Calculated properties

1. Fe5SiO8 (#14): Meep, on r2SCAN+U with the gap of HSE06 wire-grid polarisation extinction ratio for 248 nm light 11.1 dB, TM transmittance of the wire-grid polarizer at 248 nm 63 %
2. ThB2C (R-3m): r²SCAN magnetization M 0.00 Bohr magnetons per atom
3. MgNi4O8 (#166): r2SCAN+U calculated minimum direct energy gap 1.35 eV
4. chalcopyrite zinc tin antimonide: r²SCAN electron-phonon coupling strength calculated with r2SCAN at a hole concentration of 0.1 per atom 0.30, r2SCAN ωln for hole doping of 0.1 per atom 9.8 meV, superconducting critical temperature Tc at a hole doping of 0.1 per atom (anisotropic theory, r2SCAN) 0.0 K, r2SCAN Tc for p-type doping of 0.1 holes per atom 0.0 K
5. Sr14Nb6O29 (P1): r2SCAN+rVV10 cell volume per atom 14.6 Å^3/atom
6. ordered Cs0.75K0.25S (#71): AMSET (on HSE06's bands) μe in the photodiode 5.6 cm²/Vs, μp in the photodiode 0.8 cm²/Vs
7. Ta6Co16Ge7 (#225): r²SCAN magnetization M 0.00 Bohr magnetons per atom
8. cadmium hafnate (#62): r²SCAN G-modulus 85 GPa, modulus of elasticity in tension 223 GPa
9. BiSc3Te2 (#166): r²SCAN r2SCAN electron-phonon resistivity at room temperature in the lowest-resistivity direction 29.78 μΩ cm, r2SCAN electrical resistivity anisotropy ratio (max/min) 1.27, r2SCAN electron-phonon resistivity at 77 K in the Ziman approximation 5.37 μΩ cm, r2SCAN relative temperature coefficient of the electron-phonon resistivity, d(ln ρ)/dT, at room temperature 0.362 % per K, electron transport lifetime τtr at room temperature (Drude model, r2SCAN) 17.1 fs, r2SCAN plasma frequency 2.87 eV
10. chalcopyrite MgSiP2 (I-42d): G0W0@r2SCAN calculated minimum direct gap minus fundamental gap from G0W0, excluding exciton binding 0.00 eV
11. InPS4 (I-4): HSE06, of the electrons alone, at long wavelengths birefringence δ 0.051, RI 2.181 [measured: refractive index 2.3495 (at 643.8 nm, in the basal plane)]
12. YMoO3 (#62): derived from Berry phases for the Born charges (r2SCAN+U) largest principal Born effective charge of Mo 3.53 e
13. two-layer pseudowollastonite (calcium metasilicate): Boltzmann equation in the hybrid HSE06 mean relative phonon linewidth at room temperature (HSE06) 11.0 %
14. ordered In0.75Ga0.25Sb (#121): an independent-particle absorption spectrum (r2SCAN, shifted to HSE06's gap) calculated energy of the absorption threshold above the fundamental gap 0.09 eV, double refraction for 589 nm light 0.015, refractive index n (λ = 589 nm) 4.90
15. Sc4ZrN4 (#87): r²SCAN magnetization M 0.00 Bohr magnetons per atom
16. HfTa2N (#129): Meep, on r2SCAN wire-grid polarisation extinction ratio for 365 nm light 20.7 dB, TM transmittance of the wire-grid polarizer at 365 nm 65 %